First-principles data

Q: What does PBE+D3(BJ) give for a 2D sheet of BiI2LaO2 in P4mm, #99 (1 layer thick)?
A: The mean distance to the nearest neighbour is 2.726 Å, the height between the outermost atoms is 6.194 Å and the lattice constant a is 4.070 Å.

Task: estimate the PBE result for the (001) eta-AuSn4 surface in Ccce, #68 (10.0 Å thick film).
Answer: work function 4.28 eV

Q: What does PBEsol give for the (100) surface of TaAs2 in C2/m (16.2 Å film)?
A: The work function is 4.82 eV.

Q: What does LDA give for the (11-20) CdO4Zn3 surface in P3m1, #156 (8.2 Å thick film)?
A: The ionization energy is 6.24 eV.

Task: estimate the r2SCAN result for the (110) L10 AuCu surface (10.3 Å thick film).
Answer: work function 4.82 eV

Task: estimate the MACE-MPA-0+D3(BJ) (machine-learned potential) result for Nb at the W position (NbW) in MoS3SeW in P3m1, #156 (1 out of 4).
Answer: substitution energy -0.40 eV

Q: What does r2SCAN give for the (110) surface of WGeSi in I4mm (9.3 Å film) (remark: doubtful: it includes the strain energy of another functional's geometry)?
A: The surface energy is 2.10 J/m2.

Task: estimate the r2SCAN result for the (110) Co2Fe3Pt surface in P4/mmm, #123 (7.8 Å thick film) (remark: doubtful: it includes the strain energy of another functional's geometry).
Answer: surface energy 2.45 J/m2